Cu2HgSnTeS3 in Cm, (010) surface / r2SCAN (remark: on (010), next to Hg and S) / ΔE‡_diss from H$_2$(g) (r²SCAN): 0.843 eV / transition-state energy E$_{TS}$ for dissociative adsorption of H$_2$ (r²SCAN): 0.84 eV
(110) zinc-blende GaAs surface in F$\bar{4}$3m / r2SCAN (remark: on (110), next to As and Ga) / ΔE‡_diss from H$_2$(g) (r²SCAN): 0.904 eV / E$_{ads}$(dissociated H$_2$, adjacent fragments, r2SCAN): -0.10 eV / transition-state energy E$_{TS}$ for dissociative adsorption of H$_2$ (r²SCAN): 0.90 eV
In3GaP4 in P-43m, (100) surface / r2SCAN (remark: on (100), next to In and P) / ΔE‡_diss from H$_2$(g) (r²SCAN): 0.567 eV / E$_{ads}$(dissociated H$_2$, adjacent fragments, r2SCAN): -0.45 eV / transition-state energy E$_{TS}$ for dissociative adsorption of H$_2$ (r²SCAN): 0.57 eV
(102) chalcopyrite MgGeP$_2$ surface / r2SCAN (remark: on (102), nearest to Ge and P) / ΔE‡_diss from H$_2$(g) (r²SCAN): 0.407 eV / r2SCAN H$_2$* dissociation barrier: 0.54 eV / transition-state energy E$_{TS}$ for dissociative adsorption of H$_2$ (r²SCAN): 0.41 eV
(001) La$_2$SnTe surface in I4$_1$/amd / r2SCAN (remark: on (001), next to La and Sn) / ΔE‡_diss from H$_2$(g) (r²SCAN): 0.67 eV / r2SCAN H$_2$* dissociation barrier: 0.83 eV / transition-state energy E$_{TS}$ for dissociative adsorption of H$_2$ (r²SCAN): 0.67 eV / E$_{ads}$(dissociated H$_2$, adjacent fragments, r2SCAN): 0.66 eV
(310) Zr$_4$N$_5$ surface in I4/m / r2SCAN (remark: on (310), next to N and Zr) / ΔE‡_diss from H$_2$(g) (r²SCAN): 0.087 eV / r2SCAN H$_2$* dissociation barrier: 0.23 eV / transition-state energy E$_{TS}$ for dissociative adsorption of H$_2$ (r²SCAN): 0.09 eV / E$_{ads}$(dissociated H$_2$, adjacent fragments, r2SCAN): -0.44 eV
(211) antiperovskite Cu$_3$ZnN surface / r2SCAN (remark: on (211), next to Cu) / ΔE‡_diss from H$_2$(g) (r²SCAN): 0.67 eV / E$_{ads}$(dissociated H$_2$, adjacent fragments, r2SCAN): 0.12 eV / transition-state energy E$_{TS}$ for dissociative adsorption of H$_2$ (r²SCAN): 0.67 eV
(100) ordered InAs$_{0.75}$P$_{0.25}$ surface in P$\bar{4}$3m / r2SCAN (remark: on (100), next to In) / ΔE‡_diss from H$_2$(g) (r²SCAN): 0.957 eV / transition-state energy E$_{TS}$ for dissociative adsorption of H$_2$ (r²SCAN): 0.96 eV
V11Ge8 in Pnma, (100) surface / r2SCAN (remark: on (100), with the saddle 0.28 eV below the gas) / ΔE‡_diss from H$_2$(g) (r²SCAN): 0 eV
(0001) Mg$_2$BiN surface in R$\bar{3}$m / r2SCAN (remark: on the Mg side of (0001), nearest to Mg and N) / ΔE‡_diss from H$_2$(g) (r²SCAN): 0.841 eV / E$_{ads}$(dissociated H$_2$, adjacent fragments, r2SCAN): -0.30 eV / transition-state energy E$_{TS}$ for dissociative adsorption of H$_2$ (r²SCAN): 0.84 eV
(010) ordered TaTe$_{0.5}$S$_{1.5}$ surface in Imm2 / r2SCAN (remark: on the S side of (010), next to S) / ΔE‡_diss from H$_2$(g) (r²SCAN): 1.669 eV / E$_{ads}$(dissociated H$_2$, adjacent fragments, r2SCAN): 0.50 eV / transition-state energy E$_{TS}$ for dissociative adsorption of H$_2$ (r²SCAN): 1.67 eV
(102) Y$_2$Cu$_3$Si surface in Pmm2 / r2SCAN (remark: on the Cu side of (102), with the saddle 0.05 eV below the gas) / ΔE‡_diss from H$_2$(g) (r²SCAN): 0 eV